Co3Se4O10Cl2 (C2/m), (010) surface, ending in 3 O over Co, from the bulk band edges by r²SCAN+U → electron affinity 3.64 eV